First-principles data

Task: estimate the PBEsol on HSE06 bands with spin–orbit coupling result for AlBN2 [P3m1].
Answer: isotropically averaged electron mobility μe at 300 K 136.6 cm² V⁻¹ s⁻¹, 300 K electron mobility parallel to the basal plane 97.36 cm² V⁻¹ s⁻¹, μn (∥ c, T = 300 K) 215.1 cm² V⁻¹ s⁻¹, μe along the stress axis at 300 K 97.36 cm² V⁻¹ s⁻¹ and average μe perpendicular to the stress direction at T = 300 K 156.2 cm² V⁻¹ s⁻¹

Task: estimate the PBEsol on HSE06 bands with spin–orbit coupling result for ordered CdS0.5Se0.5 [P-4m2] (-0.8% (001) biaxial strain).
Answer: isotropically averaged electron mobility μe at 300 K 538.7 cm² V⁻¹ s⁻¹, average electron mobility in the strained plane at 300 K 544.6 cm² V⁻¹ s⁻¹, cross-plane electron mobility (normal to the strained plane, 300 K) 527.0 cm² V⁻¹ s⁻¹, hole mobility at 300 K averaged over x, y and z 49.51 cm² V⁻¹ s⁻¹, average μh in the strain plane at 300 K 55.59 cm² V⁻¹ s⁻¹ and μh (300 K, perpendicular to the strained plane) 37.35 cm² V⁻¹ s⁻¹

Q: What does PBEsol on HSE06 bands with spin–orbit coupling give for AlSb [F-43m]?
A: The isotropically averaged electron mobility μe at 300 K is 340.7 cm² V⁻¹ s⁻¹, the μe along the stress axis at 300 K is 340.7 cm² V⁻¹ s⁻¹, the average μe perpendicular to the stress direction at T = 300 K is 340.7 cm² V⁻¹ s⁻¹, the hole mobility at 300 K averaged over x, y and z is 465.1 cm² V⁻¹ s⁻¹, the μh along the stress axis at 300 K is 465.1 cm² V⁻¹ s⁻¹ and the μp (⊥ stress, avg., 300 K) is 465.1 cm² V⁻¹ s⁻¹.
Measurements on AlSb (F-43m) find an electron mobility of 200 cm²/(V s) (cubic, 300 K) and a hole mobility of 0.04 m²/(V s), or 400 cm²/(V s) (zincblende, 298 K).

Q: What does PBEsol on HSE06 bands with spin–orbit coupling give for ZnTe [F-43m]?
A: The isotropically averaged electron mobility μe at 300 K is 1422 cm² V⁻¹ s⁻¹ and the hole mobility at 300 K averaged over x, y and z is 166.7 cm² V⁻¹ s⁻¹.
In experiments on it, the electron mobility is 340 cm²/(V s) (zincblende, 300 K) and the hole mobility is 100 cm²/(V s) (zinc blende, approximate).

Q: What does PBEsol on HSE06 bands with spin–orbit coupling give for rock salt calcium monosulfide (uniaxial strain ε = +1% along [001])?
A: The isotropically averaged electron mobility μe at 300 K is 78.02 cm² V⁻¹ s⁻¹, the μe along the stress axis at 300 K is 79.69 cm² V⁻¹ s⁻¹ and the average μe perpendicular to the stress direction at T = 300 K is 77.18 cm² V⁻¹ s⁻¹.

Task: estimate the PBEsol on HSE06 bands with spin–orbit coupling result for ordered Sc0.5Al0.5N [R3m] (uniaxial strain ε = -0.8% along [1-100]).
Answer: isotropically averaged electron mobility μe at 300 K 34.34 cm² V⁻¹ s⁻¹, μe along the stress axis at 300 K 27.52 cm² V⁻¹ s⁻¹ and average μe perpendicular to the stress direction at T = 300 K 37.76 cm² V⁻¹ s⁻¹

Q: What does PBEsol on HSE06 bands with spin–orbit coupling give for MgZnO2 [P-4m2] (+1.6% biaxial strain in the (100) plane)?
A: The isotropically averaged electron mobility μe at 300 K is 199.2 cm² V⁻¹ s⁻¹, the average electron mobility in the strained plane at 300 K is 205.0 cm² V⁻¹ s⁻¹ and the cross-plane electron mobility (normal to the strained plane, 300 K) is 187.7 cm² V⁻¹ s⁻¹.

Q: What does PBEsol on HSE06 bands with spin–orbit coupling give for AlBaHSi [P3m1] (remark: doubtful)?
A: The isotropically averaged electron mobility μe at 300 K is 123.1 cm² V⁻¹ s⁻¹ and the 300 K electron mobility parallel to the basal plane is 161.9 cm² V⁻¹ s⁻¹.

Q: What does PBEsol on HSE06 bands with spin–orbit coupling give for cubic boron monoarsenide?
A: The isotropically averaged electron mobility μe at 300 K is 1351 cm² V⁻¹ s⁻¹ and the hole mobility at 300 K averaged over x, y and z is 2168 cm² V⁻¹ s⁻¹.

Q: What does PBEsol on HSE06 bands with spin–orbit coupling give for zinc monoxide (ZnO)?
A: The isotropically averaged electron mobility μe at 300 K is 302.8 cm² V⁻¹ s⁻¹, the 300 K electron mobility parallel to the basal plane is 324.6 cm² V⁻¹ s⁻¹ and the μn (∥ c, T = 300 K) is 259.0 cm² V⁻¹ s⁻¹.
Experiment gives it an electron mobility of 200 cm²/(V s) (adamantine, 300 K, Hall mobility), an electron mobility of 150 cm²/(V s) (in the basal plane) and an electron mobility of 167 cm²/(V s) (along c).

Task: estimate the PBEsol on HSE06 bands with spin–orbit coupling result for AlBaGeH [P3m1] (-1% (0001) biaxial strain).
Answer: isotropically averaged electron mobility μe at 300 K 122.6 cm² V⁻¹ s⁻¹, average electron mobility in the strained plane at 300 K 160.5 cm² V⁻¹ s⁻¹, cross-plane electron mobility (normal to the strained plane, 300 K) 46.72 cm² V⁻¹ s⁻¹, hole mobility at 300 K averaged over x, y and z 173.2 cm² V⁻¹ s⁻¹, average μh in the strain plane at 300 K 220.3 cm² V⁻¹ s⁻¹ and μh (300 K, perpendicular to the strained plane) 78.95 cm² V⁻¹ s⁻¹

Task: estimate the PBEsol on HSE06 bands with spin–orbit coupling result for zinc silicon nitride (ZnSiN2) [P3m1].
Answer: isotropically averaged electron mobility μe at 300 K 457.2 cm² V⁻¹ s⁻¹, 300 K electron mobility parallel to the basal plane 485.2 cm² V⁻¹ s⁻¹, μn (∥ c, T = 300 K) 401.0 cm² V⁻¹ s⁻¹, average electron mobility in the strained plane at 300 K 443.1 cm² V⁻¹ s⁻¹, cross-plane electron mobility (normal to the strained plane, 300 K) 485.2 cm² V⁻¹ s⁻¹ and hole mobility at 300 K averaged over x, y and z 28.85 cm² V⁻¹ s⁻¹